DFT results

Calculations on loss of one Cl atom from adsorbed Al(C2H5)3Cl to the surface, forming Al(C2H5)3* and Cl*, on Al-terminated Al3Ta(110) with r2SCAN+rVV10//rev-vdW-DF2 (remark: this method puts whole depositions too far uphill) yield a ΔE_rxn (species adsorbed separately) of -0.41 eV.

Calculations on the loss of one H atom from adsorbed (CH3)3CNH to the Mo(321) surface, leaving (CH3)3CN* and H* with optB88-vdW//rev-vdW-DF2 (remark: not checked against measurements) yield a ΔE_rxn (species adsorbed separately) of -0.55 eV.

Calculations on the reaction Ru(PhEt)(Et-chd·H)* + H2 → RuH(PhEt)* + Et-chd·H2 on methylated amorphous SiO2 (a model of SiOCH), with 2.8 Si-CH3 and 1.4 OH per nm², carrying the product of O-H* + Ru(PhEt)(Et-chd) → O-Ru(PhEt)(Et-chd·H)* (1.45 nm² cell) with optB88-vdW//r2SCAN+rVV10 (remark: not checked against measurements; one patch of a glass that a learned potential made; the slab may have a lower form) yield a ΔEr for forming the adsorbed products from the non-interacting reactants of -0.97 eV, a reaction energy from the separated reactants to the separated products of 0.51 eV and a desorption energy E_des of the gas-phase product of 1.48 eV.

With r2SCAN+rVV10//rev-vdW-DF2, we obtain for the loss of one H atom from adsorbed CH2C(CH2)CHO to the Ru(10-11) surface, leaving CH2C(CH2)CO* and H* (remark: not checked against measurements) a ΔE_rxn (species adsorbed separately) of -0.23 eV.

Calculations on loss of one H atom from adsorbed SiH3OCH3 to the surface, forming SiH2OCH3* and H*, on Si-terminated NbSi2(10-12) with RPBE//rev-vdW-DF2 (remark: not checked against measurements; the surface itself rearranges) yield a ΔE_rxn (species adsorbed separately) of -0.49 eV.

With optB88-vdW//rev-vdW-DF2, we obtain for the reaction Al(C2H5)3Br* → Al(C2H5)3* + Br* on Al/Sc-terminated Al3Sc(111) (remark: this method puts whole depositions too far uphill) a ΔE_rxn (species adsorbed separately) of -0.38 eV.

Calculations on SiHBr3(ads) → SiBr3(ads) + H(ads) on Si-terminated C54-phase TiSi2(111) with optB88-vdW//rev-vdW-DF2 (remark: not checked against measurements) yield a ΔE_rxn (species adsorbed separately) of -0.76 eV.

With RPBE//rev-vdW-DF2, we obtain for HCOOH(ads) → HCO(ads) + OH(ads) on Cl-covered Rh(111), initial Cl coverage 6.0 atoms nm⁻² (surface cell area 1.01 nm²) (remark: not checked against measurements) a ΔE_rxn (species adsorbed separately) of 0.81 eV.

With optB88-vdW//r2SCAN+rVV10, we obtain for the reaction O-H* + Mo(NMe2)4 → O-Mo(NMe2)3* + HNMe2 (Mo(NMe2)4 = tetrakis(dimethylamido)molybdenum) on native oxide of molybdenum, modeled as amorphous MoO3 with 4.1 OH per nm² (1.46 nm² supercell) (remark: not checked against measurements; its electronic state is in doubt; one patch of a glass that a learned potential made) a reaction energy from the separated reactants to the separated products of -2.91 eV.

With r2SCAN+rVV10//rev-vdW-DF2, we obtain for decomposition of surface-bound SiH3CH3 to CH3* and SiH3* on Ru/Si-terminated CsCl-type RuSi (110) (remark: not checked against measurements) a ΔE_rxn (species adsorbed separately) of 0.81 eV.

With HSE06-D3(BJ)//r2SCAN+rVV10, we obtain for the reaction [C4H10O3P]H* + Hf(MeCp)2Me(OMe) → [C4H10O3P]Hf(MeCp)2(OMe)* + CH4 (Hf(MeCp)2Me(OMe) = methoxo(methyl)bis(methylcyclopentadienyl)hafnium) at a full inhibitor layer of butylphosphonic acid (bound by BuPO3H2 + OH* → PC4H10O3* + H2O; 3.3 per nm²) on a-HfO2 with a surface OH coverage of 6.7 per nm² (1.19 nm² supercell) (remark: not checked against measurements; one patch of a glass that a learned potential made; other bonds change too) a ΔEr for forming the adsorbed products from the non-interacting reactants of -1.18 eV and a reaction energy from the separated reactants to the separated products of -1.97 eV.

With rev-vdW-DF2//r2SCAN+rVV10, we obtain for the reaction AlEt3 → C6H14Al* + H* (by C-H scission; AlEt3 = triethylaluminium) on bare tungsten(110) (1.13 nm² supercell) (remark: not checked against measurements) a ΔEr for forming the adsorbed products from the non-interacting reactants of -2.77 eV.

With r2SCAN+rVV10//rev-vdW-DF2, we obtain for the reaction Mo(cyclo[CCHCHCHCH])* → Mo* + cyclo[CCHCHCHCH]* on Si-terminated tetragonal MoSi2(112) (remark: this method puts whole depositions too far uphill) a ΔE_rxn (species adsorbed separately) of 2.21 eV.

Calculations on the etch step *ReF2 + *F → ReF3(g) (the Re is an adatom, and takes F from the terrace) on Re(0001) with 1.0 F per nm² on its terrace (1.05 nm² cell) with r2SCAN+rVV10 (remark: not checked against measurements; the open-shell product is less sure) yield a reaction energy including product desorption of 5.17 eV and a desorption energy of the product molecule of 5.13 eV.

With r2SCAN+rVV10, we obtain for the reaction B-C + H2O → B-OH + H-C of one molecule with one B-C bond in amorphous SiBCN network in which 8% of the atoms are hydrogen (simulation cell Si28B24N54C8H10) (arithmetic mean across 3 typical bonds) (remark: this method missed its lab check on reaction energies; the glass is a bond-switching model; this glass's gap and easiest reactions may be those of defects; many such bonds gave no path) a product-state energy with the free molecule plus empty glass as the zero of energy (negative = more stable) of -0.29 eV.

Calculations on cleavage of chlorine from surface-bound SiCl2I2, with SiClI2 and Cl both staying adsorbed, on tetragonal WSi2(112) terminated by silicon with rev-vdW-DF2 (remark: not checked against measurements; an adsorbate has partly split) yield a ΔE_rxn (species adsorbed separately) of -0.56 eV.

Calculations on the reaction Al(Me-amd)(CH3)2* → Al(CH3)2* + Me-amd* on Al/Rh-terminated RhAl(110) (Me-amd: N,N'-dimethylacetamidinate) with optB88-vdW//rev-vdW-DF2 (remark: this method puts whole depositions too far uphill) yield a ΔE_rxn (species adsorbed separately) of 0.25 eV.

Calculations on *CH3CH(CH3)NCCH3 → *CH3CH(CH3)NCCH2 + *H on the Ni/Si-terminated NiSi(111) facet with RPBE//rev-vdW-DF2 (remark: not checked against measurements) yield a ΔE_rxn (species adsorbed separately) of 0.21 eV.

Calculations on the reaction Mo(OH)* → Mo* + OH* on Si-terminated Mo5Si3(110) with r2SCAN+rVV10//rev-vdW-DF2 (remark: this method puts whole depositions too far uphill) yield a ΔE_rxn (species adsorbed separately) of 0.68 eV.

Calculations on the surface dissociation step CCH2CH2C(ad) → 2 CH2C(ad) on iridium(111) with rev-vdW-DF2 (remark: not checked against measurements) yield a ΔE_rxn (species adsorbed separately) of 0.07 eV.

Calculations on the reaction Si-H* + SiHCl3 → Si-Cl* + SiH2Cl2 on H-terminated Si(100)-(2×1), one H per surface dimer atom (1.18 nm² supercell) with HSE06-D3(BJ)//r2SCAN+rVV10 (remark: not checked against measurements) yield a ΔEr for forming the adsorbed products from the non-interacting reactants of -0.39 eV, a reaction energy from the separated reactants to the separated products of -0.04 eV and a desorption energy E_des of the gas-phase product of 0.35 eV.

With rev-vdW-DF2 on r2SCAN+rVV10 geometries, we obtain for the reaction Si-O + H2O → Si-OH + H-O of one molecule with one Si-O bond in amorphous-phase Zn2SiO4 (single site picked for low TS energy, d(Si–O) = 1.62 Å, attacked Si coordination 4 O, leaving O coordination 1 Si + 2 Zn, angles to the bond at that O = 95°, 142°) (remark: the same calculation in r2SCAN+rVV10 missed its lab check on reaction energies; a learned potential made the glass; other bonds change too; the search is unsure in glasses with a metal; the attacked bond doesn't fully break; includes a lasting rearrangement of the glass) a product-state energy with the free molecule plus empty glass as the zero of energy (negative = more stable) of -0.20 eV.

With r2SCAN on r2SCAN+rVV10 geometries, we obtain for the reaction Si-C + HF → Si-F + H-C of one molecule with one Si-C bond in amorphous SiOCN with 11% H (modelled as Si40O40N18C10H14) (at one 1.98 Å bond picked for a low transition state, with the attacked Si bonded to 2 O, 1 N and 1 C, and the leaving C to 2 H and 2 Si at angles of 97°, 109° and 140° to the bond) (remark: the same calculation in r2SCAN+rVV10 missed its lab check on reaction energies; the glass is a bond-switching model) a product-state energy with the free molecule plus empty glass as the zero of energy (negative = more stable) of -3.35 eV.

With optB88-vdW//rev-vdW-DF2, we obtain for the reaction Ti(N(CH3)2)2Cl* → Ti(N(CH3)2)2* + Cl* on Al-terminated γ-TiAl(110) (remark: this method puts whole depositions too far uphill) a ΔE_rxn (species adsorbed separately) of 0.51 eV.

Calculations on the dissociation of adsorbed MoNF into adsorbed MoN and F on Mo/N-terminated β-Mo2N(001) with RPBE//rev-vdW-DF2 (remark: this method puts whole depositions too far uphill) yield a ΔE_rxn (species adsorbed separately) of 0.84 eV.

With rev-vdW-DF2//r2SCAN+rVV10, we obtain for the etch step *PtCl3 + *Cl → PtCl4(g) (the Pt is an adatom, and takes Cl from the terrace) on Pt(111) with 5.6 Cl per nm² on its terrace (1.07 nm² cell) (remark: not checked against measurements; its electronic state is in doubt; the open-shell product is less sure) a reaction energy including product desorption of 3.88 eV, a desorption energy of the product molecule of 3.73 eV and a desorption energy of the gaseous product from its lowest adsorbed form found of 3.91 eV.

Calculations on the reaction C5H13O3Si* + H* → C5H14O3Si at a full inhibitor layer of trimethoxy(propyl)silane (bound by Si(nPr)(OMe)3 + H* → SiC5H13O2* + CH4O; 1.6 per nm²) on amorphous Ta2O5 with 4.7 OH per nm² (1.27 nm² cell) with rev-vdW-DF2//r2SCAN+rVV10 (remark: r2SCAN+rVV10 missed its lab check on layers' densities and losses; one patch of a glass that a learned potential made; other bonds change too; the slab has a lower form) yield a reaction energy excluding product desorption of 0.53 eV, a ΔE_rxn to the separated products of 2.11 eV and a desorption energy E_des of the gas-phase product of 1.57 eV.

With optB88-vdW//rev-vdW-DF2, we obtain for the reaction Al(CH3CH(CH2)CH3)2(iPr-amd)* → Al(CH3CH(CH2)CH3)2* + iPr-amd* on Al-terminated θ-CuAl2(001) (iPr-amd: N,N'-diisopropylacetamidinate) (remark: this method puts whole depositions too far uphill) a ΔE_rxn (species adsorbed separately) of -0.30 eV.

Calculations on the loss of one H atom from adsorbed BHCl2 to the Cu(111) surface, leaving BCl2* and H* with optB88-vdW//rev-vdW-DF2 (remark: not checked against measurements) yield a ΔE_rxn (species adsorbed separately) of 0.28 eV.

With RPBE//rev-vdW-DF2, we obtain for Co(CH3N(CH3)CH2CHN(CH3)CH3)* → Co* + CH3N(CH3)CH2CHN(CH3)CH3* on Co(0001) (remark: this method puts whole depositions too far uphill) a ΔE_rxn (species adsorbed separately) of 0.36 eV.

Calculations on the reaction O-H* + Hf(NMe2)4 → O-Hf(NMe2)3* + HNMe2 (Hf(NMe2)4 = tetrakis(dimethylamido)hafnium) at a full inhibitor layer of aniline (bound by aniline + OH* → C6H6N* + H2O; 4.3 per nm²) on a-InGaZnO4 with a surface OH coverage of 6.9 per nm² (1.16 nm² supercell) with r2SCAN+rVV10 (remark: not checked against measurements; may be too low, as electrons probably enter the slab's coarsely sampled conduction band; one patch of a glass that a learned potential made; the slab has a lower form) yield a ΔEr for forming the adsorbed products from the non-interacting reactants of 2.00 eV and a reaction energy from the separated reactants to the separated products of 1.36 eV.

With optB88-vdW//rev-vdW-DF2, we obtain for loss of one H atom from adsorbed AlH2F to the surface, forming AlHF* and H*, on Al-terminated Al3Ti(110) (remark: this method puts whole depositions too far uphill) a ΔE_rxn (species adsorbed separately) of 0.07 eV.